First-principles data

CaSc$_2$Rh$_3$ (P4/mmm)
functional: r²SCAN
unscreened Drude plasma frequency ħω_p: 5.38 eV
lowest bare plasma energy over all polarisations: 5.25 eV
lowest plasmon frequency: 10.74 eV
Q$_{LSP}$ (−ε′/ε″) at 633 nm: 0.66
total solar absorptance of an opaque surface: 38 %
VLT (10 nm film): 45 %

CsHI$_3$ (P-1)
functional: r²SCAN+rVV10
magnitude of C$_Q$(H): 0.046 MHz
highest nuclear quadrupole resonance frequency of hydrogen: 0.035 MHz

Tl$_3$CeBr$_2$Cl$_6$ (P2/m)
functional: HSE06
computed E$_{gap}$: 1.02 eV

Ca$_2$InBiN (P4/mmm)
functional: r²SCAN
per-atom electron population of the occupied Bi(6p) states: 4.3
occupied Bi 6p band center relative to the Fermi level: -2.50 eV
per-atom electron population of the occupied N(2p) states: 4.5
occupied N 2p band center relative to the Fermi level: -2.93 eV

ZrVMo (Imma)
functional: r²SCAN
bulk modulus K: 166 GPa

ZrI$_2$Cl (Amm2)
functional: r²SCAN+rVV10 shifted to the HSE06 gap
photon energy at which the direct absorption coefficient reaches 10 μm⁻¹: 1.16 eV
ideal solar cell efficiency for a 0.5 μm thick absorber with direct absorption only: 21.1 %

RbBiS$_2$ (R-3m)
functional: r²SCAN+rVV10 shifted to the HSE06 gap
index of refraction at 589 nm for light polarized perpendicular to the c-axis: 3.11
n (E ∥ c, λ = 589 nm): 2.75

YScZr2P4 (P2/m)
functional: r²SCAN
per-atom electron population of the occupied Y(4d) states: 2.2
per-atom electron population of the occupied Sc(3d) states: 1.8
occupied Sc 3d band center relative to the Fermi level: -3.07 eV
per-atom electron population of the occupied Zr(4d) states: 3.0
per-atom electron population of the occupied P(3p) states: 3.9
occupied P 3p band center relative to the Fermi level: -3.57 eV

Pd$_3$Ag$_4$Au$_4$ (Amm2)
functional: r²SCAN
reflectance at 450 nm: 51 %
reflectance at 550 nm: 55 %
reflectance at 633 nm: 58 %
reflectance at 650 nm: 59 %

BaSr$_3$Ca$_2$Mo$_2$O$_{12}$ (R3m)
functional: r²SCAN
first-order pressure coefficient of the electronic gap: 10.0 meV/GPa
computed V(dE_g/dV): -1.14 eV
K: 114 GPa

SrBi$_2$O$_4$ (I4$_1$)
functional: r²SCAN shifted to the HSE06 gap
photon energy at which the direct absorption coefficient reaches 1 μm⁻¹: 3.72 eV
computed absorption edge offset above E$_g$: 0.21 eV
photon energy at which the direct absorption coefficient reaches 10 μm⁻¹: 3.89 eV
absorption coefficient at 589 nm from direct transitions: 0.00 per μm
ideal solar cell efficiency for a 0.5 μm thick absorber with direct absorption only: 0.7 %

Sc$_3$SbO$_7$ (Cmcm)
functional: r²SCAN
computed minimum vertical band gap in the presence of SOC: 3.95 eV